At the PBEsol on r2SCAN+rVV10 geometries level, perovskite SrHfO3 with 1 Zn for Hf and 2 La for Sr in 8 formula units (lowest arrangement found, stress-free, space group P1, pseudocubic axes a ≤ b ≤ c) (remark: not checked against measurements) shows a mean O Born charge Z* parallel to a of -2.68 e, a mean oxygen dynamical effective charge along the b axis of -2.72 e and a mean Born effective charge Z*cc of O of -2.71 e.
According to PBEsol on r2SCAN+rVV10 geometries, perovskite SrTiO3 with 1 Bi for Sr and 1 Sc for Ti in 8 formula units (one quasi-random cell, stress-free, space group R3, pseudocubic axes a ≤ b ≤ c) (remark: not checked against measurements) has a mean O Born charge Z* parallel to a of -2.98 e, a mean oxygen dynamical effective charge along the b axis of -2.98 e and a mean Born effective charge Z*cc of O of -2.98 e.
At the PBEsol on r2SCAN+rVV10 geometries level, perovskite-type CaTiO3 co-doped on the Ca sublattice with 1 Bi and 1 Li per 8 formula units (lowest arrangement found, stress-free, space group Pm, pseudocubic axes a ≤ b ≤ c) (remark: not checked against measurements) shows a mean O Born charge Z* parallel to a of -3.11 e, a mean oxygen dynamical effective charge along the b axis of -3.08 e and a mean Born effective charge Z*cc of O of -2.96 e.
According to PBEsol on r2SCAN+rVV10 geometries, a (100) superlattice of anatase TiO2 and ZrO2 (2 and 2 cation planes in turn, stress-free, space group P2/c, the ideal anatase cell's axes) (remark: not checked against measurements) has a mean O Born charge Z* parallel to a of -3.01 e, a mean oxygen dynamical effective charge along the b axis of -2.85 e and a mean Born effective charge Z*cc of O of -2.65 e.
According to PBEsol on r2SCAN+rVV10 geometries, perovskite BaTiO3 with 1 Bi and 1 K for Ba per 8 formula units (lowest arrangement found, stress-free, space group Cm, pseudocubic axes a ≤ b ≤ c) (remark: not checked against measurements; functionals give different space groups) has a mean O Born charge Z* parallel to a of -3.14 e, a mean oxygen dynamical effective charge along the b axis of -3.14 e and a mean Born effective charge Z*cc of O of -2.69 e.
According to PBEsol on r2SCAN+rVV10 geometries, perovskite-phase GdScO3 ((110) film at +2% biaxial strain, space group Pnma, pseudocubic axes a ≤ b) (remark: not checked against measurements) has a mean O Born charge Z* parallel to a of -2.71 e, a mean oxygen dynamical effective charge along the b axis of -2.71 e and a mean Born effective charge Z*cc of O of -2.47 e.
According to PBEsol on r2SCAN+rVV10 geometries, rock-salt MgO with 2 Zr for Mg and 2 Mg vacancies in 16 formula units (lowest arrangement found, stress-free, space group C2/m, pseudocubic axes a ≤ b ≤ c) (remark: not checked against measurements) has a mean O Born charge Z* parallel to a of -2.12 e, a mean oxygen dynamical effective charge along the b axis of -2.09 e and a mean Born effective charge Z*cc of O of -2.09 e.
According to PBEsol on r2SCAN+rVV10 geometries, perovskite SrZrO3 with 1 Bi and 1 K for Sr per 8 formula units (lowest arrangement found, stress-free, space group P1, pseudocubic axes a ≤ b ≤ c) (remark: not checked against measurements; functionals give different space groups) has a mean O Born charge Z* parallel to a of -2.84 e, a mean oxygen dynamical effective charge along the b axis of -2.81 e and a mean Born effective charge Z*cc of O of -2.84 e.
At the PBEsol on r2SCAN+rVV10 geometries level, anatase TiO2 with 1 Dy for Ti and 1 interstitial H in 16 formula units (lowest arrangement found, stress-free, space group Pm, the ideal anatase cell's axes a ≤ b) (remark: not checked against measurements) shows a mean O Born charge Z* parallel to a of -3.07 e, a mean oxygen dynamical effective charge along the b axis of -3.14 e, a mean Born effective charge Z*cc of O of -2.76 e, a mean H Born charge Z* parallel to a of 0.49 e, a mean hydrogen dynamical effective charge along the b axis of 0.64 e and a mean Born effective charge Z*cc of H of 0.39 e.